Calculated properties

PBEsol gives a (11-20) slab of AlBN₂ (about 8 Å thick ({110} on the underlying cubic axes), with Sc for the outermost Al) an E_vac − E_VBM of 3.20 eV.
LDA predicts that MgBeO₂ (11-20) (space group P3m1) (4.5 Å film) has an E_vac − E_VBM of 5.78 eV.
LDA gives a sheet of 4H-SnS2 (space group P63mc) (2 layers) an E_vac − E_VBM of 7.11 eV. In the lab, SnS2 (P-3m1) shows an ionisation energy of 6.44 eV (single crystal, 300 K, slight surface contamination, possible band bending, XPS).
PBE gives the (11-20) surface of CdGePAs (space group R3m) (4.1 Å film) an E_vac − E_VBM of 5.39 eV.